DFT results

We ran rev-vdW-DF2 on a Sb dopant on a Nb site in trigonal NbSnS$_2$Se$_2$ (No. 156) (1 out of 4) (remark: doubtful) and found that its average DOS within approximately ±0.4 eV of the Fermi level is 0.264 states/eV per atom.
We ran DFT-LDA on a 2D form of tetragonal CdTeMoO$_6$ (No. 113) (2-layer slab) and found that its E$_{vac}$ − E$_{VBM}$ is 8.3 eV.
When a 2D form of W$_2$MoTe$_3$SSe$_2$ is calculated with DFT (PBEsol), the calculated bandgap is 1.4 eV.
When an orthorhombic platinum silicide(010) slab (No. 62) (t$_{film}$ = 7.3 Å) is calculated with DFT (PBE), the workfunction is 4.9 eV. In the lab, PtSi (Pnma) shows a work function of 5.4 eV (approximate mid-value of reported values).
When rhombohedral MgCd$_2$Zn$_2$Te$_5$ (No. 160) is calculated with PET-OMat-S+D3(BJ) (machine-learned potential), the lowest ω$_{opt}$(Γ) (< 0 if imaginary) is 19.99 cm⁻¹.
We ran DFT (r2SCAN) on the (110) surface of alpha-WB (I41/amd) (5.5 Å film) and found that its average DOS within approximately ±0.4 eV of the Fermi level is 0.417 states/eV per atom.
We ran DFT (PBE) on hexagonal close-packed lead and found that its average DOS within approximately ±0.2 eV of the Fermi level is 0.536 states/eV per atom.
When a neutral Si vacancy (next to 4 Si) in tetragonal Si$_3$C (No. 115) (32-site supercell, μ_Si at the Si-rich limit) is calculated with DFT (PBE), the formation enthalpy is -0.8 eV.